Calculated properties

[PET-MAD-S 1.6 (machine-learned potential)] RbCs₂Br₃F₆ in C2/m: ΔH_f = -1.96 eV/atom
[HSE06] K4CdP2 in R-3m: calculated bandgap energy = 1.58 eV
[PET-OMAD-S (machine-learned potential)] Ru₅W₃ in P6̄m2: lowest zone-center optical phonon frequency (negative if imaginary) = 48.23 cm⁻¹
[PBEsol] ZnMg₃Si₂O₈ in R3̄m: average electron effective mass = 0.36 m₀
[r2SCAN] ZnWO4 in P2/c, -2.4% uniaxial strain along [001]: elastic strain energy = 4.263 meV per atom, uniaxial stress (+ tensile, − compressive) = -5.150 GPa
[HSE06] MnNi₂Co in R3̄m: ΔH_f = -0.01 eV/atom
[r2SCAN] HfK₂F₄BrCl in Cm, under an applied pressure of 3 GPa: mean atomic volume = 19.0 Å³/atom
[GFN1-xTB (tight binding)] Al3BP3As in Pmm2: lowest zone-center optical phonon frequency (negative if imaginary) = 65.91 cm⁻¹